Simulation summary

When a Bi atom occupying a Ti lattice site (site 1 of 4) in Ti₇NbN₈ (space group R-3m) (14.3% Bi) is calculated with r2SCAN, the average of the 6 shortest interatomic distances from the doping site is 2.914 Å and the relative change in mean atomic volume is 12.88 %. We ran r2SCAN on Ga substituting for Zn in ZnSeO3 (space group Pnma) (1 in 8) (remark: doubtful: a missing or small moment may come from starting with too little spin, or none) and found that its average of the 6 shortest interatomic distances from the doping site is 2.205 Å. When N substituting for C in Nb2CSe2 (space group P-3m1) (11.1% N) is calculated with r2SCAN+D3(BJ) (remark: doubtful: the cells may differ in a second way, such as a distortion that only some of them made, so their differences needn't come from the stated change), the average of the 6 shortest interatomic distances from the doping site is 2.273 Å. We ran r2SCAN on a Cd atom occupying a Fe lattice site in FeSO₄F (space group C2/c) (1 in 4) (remark: not the ground state) and found that its average of the 6 shortest interatomic distances from the doping site is 2.230 Å and its relative change in mean atomic volume is 5.911 %. We ran r2SCAN on a Si atom occupying an As lattice site in rock-salt InAs (space group Fm-3m) (3.7% Si) (remark: doubtful: the k-mesh, or the interpolation on it, may be too coarse) and found that its average of the 6 shortest interatomic distances from the doping site is 2.839 Å. We ran r2SCAN on a Ga atom occupying a Fe lattice site in FeZnSn₂O₆ (space group R3) (1 in 4) and found that its average of the 6 shortest interatomic distances from the doping site is 2.058 Å. When Mo substituting for Ta in Ta2O5 (space group Cmmm) (12.5% Mo) is calculated with r2SCAN (remark: doubtful: the cells may differ in a second way, such as a distortion that only some of them made, so their differences needn't come from the stated change), the average of the 6 shortest interatomic distances from the doping site is 1.970 Å and the relative change in mean atomic volume is 0.072 %. We ran r2SCAN+D3(BJ) on a Na atom occupying a Ta lattice site (site 3 of 3) in 4Ha-TaSe₂ (1 in 12) and found that its average of the 6 shortest interatomic distances from the doping site is 3.012 Å and its relative change in mean atomic volume is 3.320 %. When Au substituting for Ge in rutile GeO2 (space group P42/mnm) (1 in 16) is calculated with HSE06 (remark: doubtful: two programs disagree under PBEsol), the average of the 6 shortest interatomic distances from the doping site is 2.015 Å. We ran r2SCAN on a Bi atom occupying a Zr lattice site (site 1 of 2) in Zr₃Ti₅N₈ (space group R-3m) (16.7% Bi) and found that its average of the 6 shortest interatomic distances from the doping site is 2.958 Å and its relative change in mean atomic volume is 4.786 %. We ran r2SCAN on a Sb atom occupying a Ca lattice site in Ca₆TaO₈ (space group Fm-3m) (8.33% Sb) (remark: doubtful: a label or description may not fit the structure that was computed) and found that its average of the 6 shortest interatomic distances from the doping site is 2.757 Å.